| Formula | Case | Method | Remark | Result |
|---|---|---|---|---|
| free pair of neutral silicon and scandium atoms | state: lowest found, energy reference: free atoms | scalar-relativistic LDA | not checked against measurements | interaction energy ΔE$_{int}$ at 0.45 Å 902.4 eV; interaction energy ΔE$_{int}$ at 0.5 Å 669.7 eV; interaction energy ΔE$_{int}$ at 0.6 Å 398.4 eV; interaction energy ΔE$_{int}$ at 0.7 Å 258.4 eV; interaction energy ΔE$_{int}$ at 0.8 Å 174.7 eV; interaction energy ΔE$_{int}$ at 0.9 Å 114.5 eV |
| free pair of neutral boron and cesium atoms | state: lowest found, energy reference: free atoms | scalar-relativistic r²SCAN | not checked against measurements; the basis may hold a barely bound electron too tightly | interaction energy ΔE$_{int}$ at 0.15 Å 9031.8 eV; interaction energy ΔE$_{int}$ at 0.45 Å 819.1 eV |
| free pair of neutral magnesium and lead atoms | state: lowest found, energy reference: free atoms | scalar-relativistic CCSD(T) | not checked against measurements | interaction energy ΔE$_{int}$ at 0.35 Å 4049.4 eV; interaction energy ΔE$_{int}$ at 0.4 Å 2837.9 eV; interaction energy ΔE$_{int}$ at 0.45 Å 2033.1 eV; interaction energy ΔE$_{int}$ at 0.6 Å 831.3 eV |
| free pair of neutral arsenic and platinum atoms | state: lowest found, energy reference: free atoms | scalar-relativistic ωB97M-V | not checked against measurements; lacks spin-orbit coupling, which matters here | interaction energy ΔE$_{int}$ at 1.8 Å -0.152 eV; interaction energy ΔE$_{int}$ at 2 Å -2.666 eV |
| an isolated pair of neutral C and Ca atoms | lowest electronic state found, relative to the separate atoms | scalar-relativistic Hartree-Fock | not checked against measurements | interaction energy ΔE$_{int}$ at 0.1 Å 8957.7 eV; interaction energy ΔE$_{int}$ at 0.125 Å 6304.6 eV; interaction energy ΔE$_{int}$ at 0.15 Å 4669.3 eV; interaction energy ΔE$_{int}$ at 0.2 Å 2790.9 eV; interaction energy ΔE$_{int}$ at 0.25 Å 1773.1 eV; interaction energy ΔE$_{int}$ at 0.3 Å 1178.2 eV |
| an isolated pair of neutral Ar and Sr atoms | lowest electronic state found, relative to the separate atoms | scalar-relativistic r²SCAN | not checked against measurements | interaction energy ΔE$_{int}$ at 1.2 Å 68.76 eV; interaction energy ΔE$_{int}$ at 1.3 Å 49.26 eV; interaction energy ΔE$_{int}$ at 1.4 Å 35.16 eV; interaction energy ΔE$_{int}$ at 1.5 Å 25.25 eV; interaction energy ΔE$_{int}$ at 1.6 Å 18.15 eV; interaction energy ΔE$_{int}$ at 1.8 Å 9.287 eV |
| free pair of neutral manganese and lead atoms | state: lowest found, energy reference: free atoms | scalar-relativistic CCSD(T) | not checked against measurements; lacks spin-orbit coupling, which matters here | interaction energy ΔE$_{int}$ at 1.6 Å 16.88 eV; interaction energy ΔE$_{int}$ at 1.8 Å 6.983 eV; interaction energy ΔE$_{int}$ at 2 Å 2.391 eV; interaction energy ΔE$_{int}$ at 2.2 Å 0.297 eV; interaction energy ΔE$_{int}$ at 2.4 Å -0.594 eV |
| free pair of neutral yttrium and indium atoms | state: lowest found, energy reference: free atoms | scalar-relativistic Hartree-Fock | not checked against measurements | interaction energy ΔE$_{int}$ at 0.7 Å 966.4 eV; interaction energy ΔE$_{int}$ at 0.8 Å 580.4 eV; interaction energy ΔE$_{int}$ at 0.9 Å 356.3 eV; interaction energy ΔE$_{int}$ at 1 Å 227.7 eV; interaction energy ΔE$_{int}$ at 1.1 Å 150.9 eV; interaction energy ΔE$_{int}$ at 1.2 Å 102.7 eV |
| free pair of neutral manganese and antimony atoms | state: lowest found, energy reference: free atoms | scalar-relativistic Hartree-Fock | not checked against measurements | interaction energy ΔE$_{int}$ at 0.3 Å 8117.8 eV; interaction energy ΔE$_{int}$ at 0.35 Å 5483.2 eV; interaction energy ΔE$_{int}$ at 0.4 Å 3843.8 eV; interaction energy ΔE$_{int}$ at 0.45 Å 2784.3 eV; interaction energy ΔE$_{int}$ at 0.5 Å 2038.1 eV; interaction energy ΔE$_{int}$ at 0.6 Å 1096.8 eV |
| an isolated pair of neutral Ca and Sn atoms | lowest electronic state found, relative to the separate atoms | scalar-relativistic ωB97M-V | not checked against measurements | interaction energy ΔE$_{int}$ at 0.25 Å 10320.4 eV; interaction energy ΔE$_{int}$ at 0.3 Å 6792.9 eV; interaction energy ΔE$_{int}$ at 0.35 Å 4580.5 eV; interaction energy ΔE$_{int}$ at 0.4 Å 3217.0 eV; interaction energy ΔE$_{int}$ at 0.45 Å 2335.4 eV; interaction energy ΔE$_{int}$ at 0.5 Å 1746.2 eV |
| free pair of neutral beryllium and rhenium atoms | state: lowest found, energy reference: free atoms | scalar-relativistic r²SCAN | not checked against measurements | interaction energy ΔE$_{int}$ at 0.15 Å 8812.7 eV; interaction energy ΔE$_{int}$ at 0.2 Å 4854.9 eV; interaction energy ΔE$_{int}$ at 0.25 Å 2951.5 eV; interaction energy ΔE$_{int}$ at 0.3 Å 1928.5 eV; interaction energy ΔE$_{int}$ at 0.35 Å 1314.7 eV; interaction energy ΔE$_{int}$ at 0.4 Å 919.0 eV |
| free pair of neutral cesium and bismuth atoms | state: lowest found, energy reference: free atoms | scalar-relativistic r²SCAN | not checked against measurements | interaction energy ΔE$_{int}$ at 0.4 Å 9535.6 eV; interaction energy ΔE$_{int}$ at 0.45 Å 6725.7 eV; interaction energy ΔE$_{int}$ at 0.5 Å 4902.7 eV; interaction energy ΔE$_{int}$ at 0.6 Å 2737.1 eV; interaction energy ΔE$_{int}$ at 0.7 Å 1604.3 eV; interaction energy ΔE$_{int}$ at 0.8 Å 993.7 eV |
| free pair of neutral vanadium and germanium atoms | state: lowest found, energy reference: free atoms | scalar-relativistic LDA | not checked against measurements | interaction energy ΔE$_{int}$ at 2 Å -2.342 eV; interaction energy ΔE$_{int}$ at 2.2 Å -2.915 eV |
| free pair of neutral calcium and niobium atoms | state: lowest found, energy reference: free atoms | scalar-relativistic MP2 | not checked against measurements | interaction energy ΔE$_{int}$ at 0.9 Å 194.9 eV; interaction energy ΔE$_{int}$ at 1 Å 124.7 eV; interaction energy ΔE$_{int}$ at 1.1 Å 81.16 eV; interaction energy ΔE$_{int}$ at 1.2 Å 53.22 eV; interaction energy ΔE$_{int}$ at 1.3 Å 34.88 eV; interaction energy ΔE$_{int}$ at 1.4 Å 22.63 eV |
| an isolated pair of neutral H and Os atoms | lowest electronic state found, relative to the separate atoms | scalar-relativistic r²SCAN | not checked against measurements; lacks spin-orbit coupling, which matters here | interaction energy ΔE$_{int}$ at 0.45 Å 179.6 eV; interaction energy ΔE$_{int}$ at 0.5 Å 131.4 eV; interaction energy ΔE$_{int}$ at 0.6 Å 72.45 eV; interaction energy ΔE$_{int}$ at 0.7 Å 40.91 eV; interaction energy ΔE$_{int}$ at 0.8 Å 23.06 eV; interaction energy ΔE$_{int}$ at 0.9 Å 12.49 eV |
| free pair of neutral tellurium and mercury atoms | state: lowest found, energy reference: free atoms | scalar-relativistic r²SCAN | not checked against measurements | interaction energy ΔE$_{int}$ at 0.4 Å 8905.7 eV; interaction energy ΔE$_{int}$ at 0.45 Å 6235.1 eV; interaction energy ΔE$_{int}$ at 0.5 Å 4523.2 eV; interaction energy ΔE$_{int}$ at 0.6 Å 2544.9 eV; interaction energy ΔE$_{int}$ at 0.7 Å 1477.6 eV; interaction energy ΔE$_{int}$ at 0.8 Å 889.7 eV |